a-Al₂O₃ (7.2 OH/nm²), reaction O-H* + MoCl5 → O-MoCl4* + HCl at a full inhibitor layer of CF3COOH (bound by CF3COOH + OH* → C2O2F3* + H2O; 3.6 per nm²), A = 1.11 nm², P = 10 Pa; transition-state theory on HSE06-D3(BJ)//r2SCAN+rVV10 (remark: not checked against measurements; one patch of a glass that a learned potential made; the slab has a lower form; with estimated vibrations); log10 of the net rate per site in s⁻¹ at 250 °C, ignoring competing reactions -16.2; log10 of the net rate per site in s⁻¹ at 400 °C, ignoring competing reactions -13.1; log10 of the net rate per site in s⁻¹ at 550 °C, ignoring competing reactions -11.1
the gas-phase reaction Zr(NEt2)(OMe)3 → Zr(NEt2)(OMe)2 + OMe; CCSD(T)//PBE0-D3(BJ) (remark: not checked against measurements); bond-breaking enthalpy at 298 K 472.6 kJ/mol